DFT results

PdNiF6 (R-3), (11-20) surface, 12.3 Å film by r2SCAN meta-GGA => electron affinity 7.74 eV
Ag2Se (Pnma), (0 0 1) facet, thickness t = 13.8 Å by DFT (PBEsol) => electron affinity 5.17 eV
Sn2O3 (C2/m) by HISS => average electron effective mass 0.36 mₑ
NbZr2Si2 (P4/mbm), neutral interstitial H (H_i), supercell of 30 atoms by r2SCAN meta-GGA => maximum host-atom displacement Δr_max 0.039 angstrom
HfInCuO4 (Pmc2_1), neutral Hf vacancy defect (Vac_Hf), supercell of 28 atoms by DFT (PBEsol) => density of states N(E) averaged over approximately E_F ± 0.4 eV 0.341 states/eV per atom
Ni7Fe (P-6m2) by EAM (force field) => bulk modulus 151 GPa
MnSc2Mg2S6, (110) slab, film thickness ~10 Å, plane indexed on the ordered lattice, Te replacing the outermost S atoms by HISS => magnetization M 0.45 Bohr magnetons per atom
Zn6MgO7 (Imm2), neutral Zn vacancy defect (Vac_Zn) (site 1 of 3), 28-atom simulation cell, with respect to the elemental phases by SevenNet-0 (machine-learned potential) => defect formation enthalpy ΔH_f 5.59 eV